Simulation summary

Task: estimate the PET-MAD-S 1.6 (machine-learned potential) result for N3NbTa2 in P-6, #174 (+1% equibiaxial strain in (10-10)).
Answer: volume 12 Å³/atom

Task: estimate the PET-MAD-S 1.6 (machine-learned potential) result for CsCl-type ClTl.
Answer: formation energy -1.2 eV/atom
As measured, ClTl (Pm-3m) has a formation enthalpy of -204.1 kJ/mol (298 K).

Q: What does PBE give for Cd7SSe2Te4 in Cm, #8 (+1.6% equibiaxial strain in (001))?
A: The longest distance from S to its first shell of neighbours is 2.665 Å and the strain normal to the (001) plane is -2.128 %.

Q: What does PBE give for AgAsI6Rb2 in Fm-3m, #225 (pressure: 2 GPa) (remark: doubtful: the gap is so narrow that the bands may be crossed or inverted)?
A: The theoretical smallest direct gap is 1.094 eV.